Calculated properties

CaFeIrGe₂ (C2) by hybrid DFT (HSE06) (remark: doubtful: it includes the strain energy of another functional's geometry) → E_f -0.5 eV/atom
Ca₂MgPd₄Ga₃ (P-4m2) by hybrid DFT (HSE06) (remark: doubtful: it includes the strain energy of another functional's geometry) → E_f -0.8 eV/atom
TiFe₅B₂ (Immm) by DFT (r2SCAN) (remark: doubtful) → E_f -0.2 eV/atom
ZrPtSi (Pnma) by PET-OMat-S+D3(BJ) (machine-learned potential) → E_f -1.2 eV/atom
Fe₅CoNi (Cm) by WC (remark: doubtful: it includes the strain energy of another functional's geometry) → E_f 0.0 eV/atom
LaCuS₂ (P6₃/mmc) by DFT-PBEsol → E_f -1.3 eV/atom
ScTiSnN (P-6m2) by TM (remark: doubtful: it includes the strain energy of another functional's geometry) → E_f -1.3 eV/atom
AgCO₃ (R-3c) by DFT-PBEsol → E_f -0.9 eV/atom
SbGa₃S₄Te₂ (Cm) by DFT (r2SCAN) → E_f -0.5 eV/atom
Ba₅As₂OTe (P4/mmm) by PBEsol+D3(BJ) (remark: doubtful: it includes the strain energy of another functional's geometry) → E_f -1.5 eV/atom
IrSeBr (Pmmn) by r²SCAN+D3(BJ) → E_f -0.4 eV/atom
Ir₃Pt₂Ag (Cm) by DFT (LDA) (remark: doubtful: it includes the strain energy of another functional's geometry) → E_f 0.2 eV/atom
KAgCl3 (C2/c) by SCAN+rVV10 → E_f -1.3 eV/atom
NbIr₃Al₂ (P4/mmm) by DFT-PBEsol → E_f -0.8 eV/atom
Ge₂BiSe₃ (C2/m) by DFT (LDA) (remark: doubtful: it includes the strain energy of another functional's geometry) → E_f -0.1 eV/atom
Y₂Ni₄AlSi₃ (P-4m2) by vdW-DF-cx → E_f -0.9 eV/atom
Nb2Pt2S6TeSe (Cm) by DFT (LDA) (remark: doubtful: it includes the strain energy of another functional's geometry) → E_f -0.7 eV/atom
Hf₆GeAs₂ (P3) by DFT-PBEsol → E_f -0.8 eV/atom
Ta3Nb3W4Mo4 (Amm2), Amm2 order with 50% unlike pairs by DFT-PBEsol → E_f -0.1 eV/atom
Pb₅HgS₃Te₃ (P3m1) by r²SCAN+rVV10 → E_f -0.5 eV/atom
ZnScAlTe4 (I-4) by DFT-PBEsol → E_f -0.5 eV/atom
Ag₈Fe (I4/mmm) by DFT-PBEsol (remark: not the ground state) → E_f 0.2 eV/atom
Pt5GeP (P4/mmm) by DFT-PBEsol → E_f -0.3 eV/atom
Al2AsSb (Aem2) by MACE-MPA-0 (machine-learned potential) → E_f -0.3 eV/atom
LaMo2Si2C (P4/mmm) by hybrid DFT (HSE06) (remark: doubtful: it includes the strain energy of another functional's geometry) → E_f -0.5 eV/atom
Ca₃Cd₂As₄ (C2/m) by DFT (r2SCAN) → E_f -1.0 eV/atom
LaTi₂B₂ (I4/mmm) by DFT (LDA) → E_f -0.1 eV/atom
In₂Ga₅Sb₇ (R3m) by DFT-PBEsol → E_f -0.1 eV/atom
barium squarate (BaC₄O₄) (I4₁/amd) by DFT (r2SCAN) → E_f -1.3 eV/atom
ZrTiV₃Fe (R3m) by hybrid DFT (HSE06) → E_f 0.1 eV/atom
Li₂MgCoN₂ (R3m) by hybrid DFT (HSE06) (remark: not the ground state; doubtful: it includes the strain energy of another functional's geometry) → E_f -0.5 eV/atom
silica (SiO₂) (I4₁/amd) by vdW-DF2 → E_f -2.6 eV/atom; vs measured: SiO2 (α-quartz): formation enthalpy -910.7 kJ/mol, or -3.146 eV/atom (298 K, assessed for consistency with phase equilibria)